{"formula": "pristine Al–O bond near the a-Al2O3/bixbyite In2O3(001) interface", "case": "2.8 Å into the amorphous Al2O3 from interface 1, total charge 0, reaction: Al-O + H2 → Al-H + H-O", "xc": "r²SCAN + transition-state theory with a kT/h prefactor", "remark": "one path at one site in one model; the bonds that change differ from those named; not checked against measurements", "log10 kf (kf in s⁻¹, ZPE-corrected) at 125 °C": 3.3, "log10 kf (kf in s⁻¹, ZPE-corrected) at 400 °C": 7.4, "decadic logarithm of the ZPVE-corrected rate constant of the reverse reaction in s⁻¹ at 125 °C": 7.0, "decadic logarithm of the ZPVE-corrected rate constant of the reverse reaction in s⁻¹ at 400 °C": 9.6}
{"formula": "a Si dangling bond (backed by three Si) near the interface of Al2O3 on Si(001)", "case": "0.5 Å into the Si from interface 2, the lower (001) face of Si against Al2O3, total charge 0, reaction: Si• + H2 → Si-H + H", "xc": "LC-ωPBE + transition-state theory with a kT/h prefactor", "remark": "one path at one site in one model; the released atom ends up bonded, not free; the same calculation in HSE06 missed its lab check", "log10 kf (kf in s⁻¹, ZPE-corrected) at 125 °C": 2.6, "log10 kf (kf in s⁻¹, ZPE-corrected) at 400 °C": 7.1, "decadic logarithm of the ZPVE-corrected rate constant of the reverse reaction in s⁻¹ at 125 °C": 2.1, "decadic logarithm of the ZPVE-corrected rate constant of the reverse reaction in s⁻¹ at 400 °C": 6.7}
{"formula": "near-interface oxygen vacancy in a-HfO2/a-In3GaZn2O8", "case": "0.8 Å into the amorphous HfO2 from interface 1, total charge +2, reaction: H in the O vacancy + H on a nearby anion → the vacancy + H2", "xc": "r²SCAN + transition-state theory with a kT/h prefactor", "remark": "one path at one site in one model; the reactants have a lower arrangement; not checked against measurements", "log10 kf (kf in s⁻¹, ZPE-corrected) at 125 °C": 10.8, "log10 kf (kf in s⁻¹, ZPE-corrected) at 400 °C": 11.9}
{"formula": "Si dangling bond back-bonded to three O atoms near the SiO2/Si(001) interface", "case": "3.1 Å into the amorphous SiO2 from interface 1, total charge 0, reaction: Si• + H2 → Si-H + H", "xc": "HSE06 + transition-state theory with a kT/h prefactor", "remark": "one path at one site in one model; this method missed its lab check", "log10 kf (kf in s⁻¹, ZPE-corrected) at 125 °C": 8.4, "log10 kf (kf in s⁻¹, ZPE-corrected) at 400 °C": 10.5}
{"formula": "near-interface oxygen vacancy in a-Al2O3/a-InGaZn4O7", "case": "1.3 Å into the amorphous Al2O3 from interface 2, total charge +1, reaction: H in the O vacancy → the vacancy + H on a nearby anion", "xc": "HISS + transition-state theory with a kT/h prefactor", "remark": "one path at one site in one model; not checked against measurements", "log10 kf (kf in s⁻¹, ZPE-corrected) at 125 °C": -12.1, "log10 kf (kf in s⁻¹, ZPE-corrected) at 400 °C": -1.7}
{"formula": "an O vacancy near the interface of amorphous SiO2 on amorphous InGaZnO4", "case": "0.7 Å into the amorphous InGaZnO4 from interface 2, total charge +1, reaction: H in the O vacancy → the vacancy + H on a nearby anion", "xc": "HISS + transition-state theory with a kT/h prefactor", "remark": "one path at one site in one model; the reactants have a lower arrangement; not checked against measurements", "log10 kf (kf in s⁻¹, ZPE-corrected) at 125 °C": -5.9, "log10 kf (kf in s⁻¹, ZPE-corrected) at 400 °C": 2.0}
{"formula": "near-interface oxygen vacancy in a-Al2O3/a-InGa3Zn2O8", "case": "6.7 Å into the amorphous InGa3Zn2O8 from interface 2, total charge 0, reaction: the O vacancy + H2 → 2 H on its cations", "xc": "r²SCAN+rVV10 + transition-state theory with a kT/h prefactor", "remark": "one path at one site in one model; not checked against measurements", "log10 kf (kf in s⁻¹, ZPE-corrected) at 125 °C": 0.1, "log10 kf (kf in s⁻¹, ZPE-corrected) at 400 °C": 5.6, "decadic logarithm of the ZPVE-corrected rate constant of the reverse reaction in s⁻¹ at 125 °C": 3.5, "decadic logarithm of the ZPVE-corrected rate constant of the reverse reaction in s⁻¹ at 400 °C": 7.6}
{"formula": "Si dangling bond (three Si back bonds) near the interface of HfO2/SiO2/Si(001)", "case": "0.6 Å into the Si from interface 4, the lower (001) face of Si against SiO2, total charge 0, reaction: Si-F + H2O → Si-OH + HF", "xc": "HISS + transition-state theory with a kT/h prefactor", "remark": "one path at one site in one model; not checked against measurements", "log10 kf (kf in s⁻¹, ZPE-corrected) at 125 °C": -4.5, "log10 kf (kf in s⁻¹, ZPE-corrected) at 400 °C": 2.8, "decadic logarithm of the ZPVE-corrected rate constant of the reverse reaction in s⁻¹ at 125 °C": -0.6, "decadic logarithm of the ZPVE-corrected rate constant of the reverse reaction in s⁻¹ at 400 °C": 5.2}
{"formula": "near-interface oxygen vacancy in a-HfO2/a-SiO2", "case": "0.3 Å into the amorphous HfO2 from interface 1, total charge 0, reaction: the O vacancy + H2 → 2 H on its cations", "xc": "HISS + transition-state theory with a kT/h prefactor", "remark": "one path at one site in one model; the H2 is bound to the site; the reactants have a lower arrangement; not checked against measurements", "log10 kf (kf in s⁻¹, ZPE-corrected) at 125 °C": 10.4, "log10 kf (kf in s⁻¹, ZPE-corrected) at 400 °C": 11.6}
{"formula": "threefold-coordinated Si with two C and one N neighbours and an unpaired dangling bond, near the nitrided SiO2/4H-SiC(11-20) interface", "case": "0.6 Å into the 4H-SiC from interface 2, total charge 0, reaction: Si• + H2O → Si-OH + H", "xc": "RPBE + transition-state theory with a kT/h prefactor", "remark": "one path at one site in one model; the bonds that change differ from those named; an end point may not be fully relaxed; the reactants have a lower arrangement; not checked against measurements", "log10 kf (kf in s⁻¹, ZPE-corrected) at 125 °C": 5.0, "log10 kf (kf in s⁻¹, ZPE-corrected) at 400 °C": 8.5}
{"formula": "Ga dangling bond back-bonded to three N atoms near the Al2O3/Al0.25Ga0.75N(0001) interface", "case": "0.9 Å into the Al0.25Ga0.75N from interface 1, the Ga face, (0001), of Al0.25Ga0.75N against Al2O3, total charge 0, reaction: Ga• + HF → Ga-F + H", "xc": "HISS + transition-state theory with a kT/h prefactor", "remark": "one path at one site in one model; the released atom ends up bonded, not free; the reactants have a lower arrangement; not checked against measurements", "log10 kf (kf in s⁻¹, ZPE-corrected) at 125 °C": 4.2, "log10 kf (kf in s⁻¹, ZPE-corrected) at 400 °C": 8.0}
{"formula": "a Si dangling bond (backed by three N) near the interface of Si3N4 on the polar faces of GaN", "case": "5.1 Å into the amorphous Si3N4 from interface 2, the N face, (000-1), of GaN against Si3N4, total charge 0, reaction: Si-H → bare Si + H on a nearby anion", "xc": "r²SCAN + transition-state theory with a kT/h prefactor", "remark": "one path at one site in one model; not checked against measurements", "log10 kf (kf in s⁻¹, ZPE-corrected) at 125 °C": -12.1, "log10 kf (kf in s⁻¹, ZPE-corrected) at 400 °C": -1.6, "decadic logarithm of the ZPVE-corrected rate constant of the reverse reaction in s⁻¹ at 125 °C": 7.3, "decadic logarithm of the ZPVE-corrected rate constant of the reverse reaction in s⁻¹ at 400 °C": 9.9}
{"formula": "Pb-type Ge dangling bond (•Ge≡Ge3) near the interface between Ge(001) and nitrided GeO2", "case": "0.9 Å into the Ge from interface 2, total charge 0, reaction: Ge• + H2 → Ge-H + H", "xc": "RPBE + transition-state theory with a kT/h prefactor", "remark": "one path at one site in one model; the released atom ends up bonded, not free; not checked against measurements", "log10 kf (kf in s⁻¹, ZPE-corrected) at 125 °C": -8.7, "log10 kf (kf in s⁻¹, ZPE-corrected) at 400 °C": 0.4, "decadic logarithm of the ZPVE-corrected rate constant of the reverse reaction in s⁻¹ at 125 °C": 4.3, "decadic logarithm of the ZPVE-corrected rate constant of the reverse reaction in s⁻¹ at 400 °C": 8.0}
{"formula": "silicon dangling bond back-bonded to three oxygen atoms near the interface of SiO2 with Si0.75Ge0.25(110) coherently strained to Si", "case": "4.3 Å into the amorphous SiO2 from interface 2, total charge 0, reaction: Si• + HF → Si-F + H", "xc": "LC-ωPBE + transition-state theory with a kT/h prefactor", "remark": "one path at one site in one model; not checked against measurements", "log10 kf (kf in s⁻¹, ZPE-corrected) at 125 °C": 5.2, "log10 kf (kf in s⁻¹, ZPE-corrected) at 400 °C": 8.6, "decadic logarithm of the ZPVE-corrected rate constant of the reverse reaction in s⁻¹ at 125 °C": -10.6, "decadic logarithm of the ZPVE-corrected rate constant of the reverse reaction in s⁻¹ at 400 °C": -0.8}
{"formula": "an O vacancy near the interface of amorphous Al2O3 on amorphous InGaZnO4", "case": "6.6 Å into the amorphous InGaZnO4 from interface 2, total charge +1, reaction: H in the O vacancy → the vacancy + H on a nearby anion", "xc": "HSE06 + transition-state theory with a kT/h prefactor", "remark": "one path at one site in one model; not checked against measurements", "log10 kf (kf in s⁻¹, ZPE-corrected) at 125 °C": -6.4, "log10 kf (kf in s⁻¹, ZPE-corrected) at 400 °C": 1.7, "decadic logarithm of the ZPVE-corrected rate constant of the reverse reaction in s⁻¹ at 125 °C": -3.2, "decadic logarithm of the ZPVE-corrected rate constant of the reverse reaction in s⁻¹ at 400 °C": 3.6}
{"formula": "host-network oxygen near the interface of a-In3GaZn2O8 covered by a-Al2O3", "case": "3.2 Å into the amorphous Al2O3 from interface 1, total charge +1, reaction: O-H → H on another O, sought towards the channel's middle", "xc": "HSE06 + transition-state theory with a kT/h prefactor", "remark": "one path at one site in one model; an end point may not be fully relaxed; not checked against measurements", "log10 kf (kf in s⁻¹, ZPE-corrected) at 125 °C": 10.1, "log10 kf (kf in s⁻¹, ZPE-corrected) at 400 °C": 11.5}
{"formula": "Ga dangling bond back-bonded to three N atoms near the interface of Si3N4 on the polar faces of Al0.25Ga0.75N", "case": "0.6 Å into the Al0.25Ga0.75N from interface 1, the metal face, (0001), of Al0.25Ga0.75N against Si3N4, total charge +1, reaction: Ga-H + H on an anion → bare Ga + H2", "xc": "r²SCAN + transition-state theory with a kT/h prefactor", "remark": "one path at one site in one model; not checked against measurements", "log10 kf (kf in s⁻¹, ZPE-corrected) at 125 °C": -1.8, "log10 kf (kf in s⁻¹, ZPE-corrected) at 400 °C": 4.4, "decadic logarithm of the ZPVE-corrected rate constant of the reverse reaction in s⁻¹ at 125 °C": 8.2, "decadic logarithm of the ZPVE-corrected rate constant of the reverse reaction in s⁻¹ at 400 °C": 10.4}
{"formula": "a Si dangling bond (backed by three Si) near the interface of HfO2 on Si(001)", "case": "0.7 Å into the Si from interface 2, the lower (001) face of Si against HfO2, total charge 0, reaction: Si• + H2O → Si-OH + H", "xc": "HSE06 + transition-state theory with a kT/h prefactor", "remark": "one path at one site in one model; the molecule starts bonded to another atom; the released atom ends up bonded, not free; an end point may not be fully relaxed; more than one step, with one saddle converged; not checked against measurements", "log10 kf (kf in s⁻¹, ZPE-corrected) at 125 °C": 9.1, "log10 kf (kf in s⁻¹, ZPE-corrected) at 400 °C": 10.9}
{"formula": "regular B-N bond near the interface of h-BN on monolayer WSe2", "case": "1.9 Å into the h-BN from interface 1, total charge 0, reaction: among the atoms of B-N + H2, a step that breaks H-H and forms B-H and N-H", "xc": "r²SCAN+rVV10 + transition-state theory with a kT/h prefactor", "remark": "one path at one site in one model; a more direct path may be much lower; may include a change elsewhere in the stack; not checked against measurements", "log10 kf (kf in s⁻¹, ZPE-corrected) at 125 °C": -10.4, "log10 kf (kf in s⁻¹, ZPE-corrected) at 400 °C": -0.7, "decadic logarithm of the ZPVE-corrected rate constant of the reverse reaction in s⁻¹ at 125 °C": 8.7, "decadic logarithm of the ZPVE-corrected rate constant of the reverse reaction in s⁻¹ at 400 °C": 10.6}
{"formula": "Si(001)/Si4O5N2 system", "case": "Si dangling bond (backed by three Si, a centre of the Pb family) near the interface, 0.9 Å into the Si from interface 1, total charge 0, reaction: Si-H → bare Si + H on a nearby anion", "xc": "HSE06 + transition-state theory with a kT/h prefactor", "remark": "one path at one site in one model; the bonds that change differ from those named; this method missed its lab check", "log10 kf (kf in s⁻¹, ZPE-corrected) at 125 °C": -11.6, "log10 kf (kf in s⁻¹, ZPE-corrected) at 400 °C": -1.3, "decadic logarithm of the ZPVE-corrected rate constant of the reverse reaction in s⁻¹ at 125 °C": 3.6, "decadic logarithm of the ZPVE-corrected rate constant of the reverse reaction in s⁻¹ at 400 °C": 7.7}
{"formula": "an O vacancy near the interface of amorphous HfO2 on amorphous InGaZn4O7", "case": "5.5 Å into the amorphous HfO2 from interface 2, total charge +2, reaction: H in the O vacancy + H on a nearby anion → the vacancy + H2", "xc": "r²SCAN + transition-state theory with a kT/h prefactor", "remark": "one path at one site in one model; the H2 is bound to the site; more than one step, with one saddle converged; the reactants have a lower arrangement; not checked against measurements", "log10 kf (kf in s⁻¹, ZPE-corrected) at 125 °C": -6.2, "log10 kf (kf in s⁻¹, ZPE-corrected) at 400 °C": 1.8}
{"formula": "near-interface oxygen vacancy in a-HfO2/a-In2O3", "case": "6.5 Å into the amorphous In2O3 from interface 1, total charge +1, reaction: H in the O vacancy → the vacancy + H on a nearby anion", "xc": "r²SCAN + transition-state theory with a kT/h prefactor", "remark": "one path at one site in one model; not checked against measurements", "log10 kf (kf in s⁻¹, ZPE-corrected) at 125 °C": -8.0, "log10 kf (kf in s⁻¹, ZPE-corrected) at 400 °C": 0.8, "decadic logarithm of the ZPVE-corrected rate constant of the reverse reaction in s⁻¹ at 125 °C": -1.2, "decadic logarithm of the ZPVE-corrected rate constant of the reverse reaction in s⁻¹ at 400 °C": 4.8}
{"formula": "near-interface regular Zn–O bond, a-HfO2 on a-InGa3Zn2O8", "case": "0.3 Å into the amorphous HfO2 from interface 1, total charge 0, reaction: Zn-O + H2O → Zn-OH + H-O", "xc": "r²SCAN+rVV10 + transition-state theory with a kT/h prefactor", "remark": "one path at one site in one model; not checked against measurements", "log10 kf (kf in s⁻¹, ZPE-corrected) at 125 °C": -0.7, "log10 kf (kf in s⁻¹, ZPE-corrected) at 400 °C": 5.1, "decadic logarithm of the ZPVE-corrected rate constant of the reverse reaction in s⁻¹ at 125 °C": 3.3, "decadic logarithm of the ZPVE-corrected rate constant of the reverse reaction in s⁻¹ at 400 °C": 7.4}
{"formula": "near-interface regular Zn–O bond, a-HfO2 on a-InGaZnO4", "case": "0.4 Å into the amorphous HfO2 from interface 1, total charge 0, reaction: Zn-O + H2 → Zn-H + H-O", "xc": "HISS + transition-state theory with a kT/h prefactor", "remark": "one path at one site in one model; the reactants have a lower arrangement; not checked against measurements", "log10 kf (kf in s⁻¹, ZPE-corrected) at 125 °C": 2.9, "log10 kf (kf in s⁻¹, ZPE-corrected) at 400 °C": 7.2}
{"formula": "Si dangling bond back-bonded to one Ge, one O and one Si near the interface of HfO2/SiO2 on Si0.75Ge0.25(001) pseudomorphically strained to Si", "case": "0.6 Å into the Si0.75Ge0.25 from interface 1, the upper (001) face of Si0.75Ge0.25 against SiO2, total charge 0, reaction: Si-H → H in one of that atom's back bonds", "xc": "RPBE + transition-state theory with a kT/h prefactor", "remark": "one path at one site in one model; the same calculation in HSE06 missed its lab check", "log10 kf (kf in s⁻¹, ZPE-corrected) at 125 °C": -11.8, "log10 kf (kf in s⁻¹, ZPE-corrected) at 400 °C": -1.5}
{"formula": "regular O atom near the interface of amorphous Al2O3 on ZnO(11-20)", "case": "0.5 Å into the amorphous Al2O3 from interface 1, total charge +1, reaction: O-H → H on another O, sought towards the channel's middle", "xc": "r²SCAN + transition-state theory with a kT/h prefactor", "remark": "one path at one site in one model; not checked against measurements", "log10 kf (kf in s⁻¹, ZPE-corrected) at 125 °C": 9.5, "log10 kf (kf in s⁻¹, ZPE-corrected) at 400 °C": 11.1}
{"formula": "single oxygen vacancy near the interface between (100)-oriented orthorhombic Hf0.5Zr0.5O2 and the amorphous SiO2 beneath it", "case": "0.7 Å into the orthorhombic Hf0.5Zr0.5O2 from interface 1, total charge +1, reaction: H in the O vacancy → the vacancy + H on a nearby anion", "xc": "r²SCAN + transition-state theory with a kT/h prefactor", "remark": "one path at one site in one model; not checked against measurements", "log10 kf (kf in s⁻¹, ZPE-corrected) at 125 °C": -26.2, "log10 kf (kf in s⁻¹, ZPE-corrected) at 400 °C": -10.0, "decadic logarithm of the ZPVE-corrected rate constant of the reverse reaction in s⁻¹ at 125 °C": 8.6, "decadic logarithm of the ZPVE-corrected rate constant of the reverse reaction in s⁻¹ at 400 °C": 10.6}
{"formula": "near-interface oxygen vacancy in a-ZrO2/a-Al2O3", "case": "0.9 Å into the amorphous Al2O3 from interface 1, total charge +1, reaction: H in the O vacancy → the vacancy + H on a nearby anion", "xc": "HISS + transition-state theory with a kT/h prefactor", "remark": "one path at one site in one model; not checked against measurements", "log10 kf (kf in s⁻¹, ZPE-corrected) at 125 °C": -28.5, "log10 kf (kf in s⁻¹, ZPE-corrected) at 400 °C": -11.4}
{"formula": "near-interface oxygen vacancy in a-ZrO2/a-SiO2", "case": "5.6 Å into the amorphous ZrO2 from interface 1, total charge +1, reaction: H in the O vacancy → the vacancy + H on a nearby anion", "xc": "HSE06 + transition-state theory with a kT/h prefactor", "remark": "one path at one site in one model; not checked against measurements", "log10 kf (kf in s⁻¹, ZPE-corrected) at 125 °C": -20.1, "log10 kf (kf in s⁻¹, ZPE-corrected) at 400 °C": -6.4}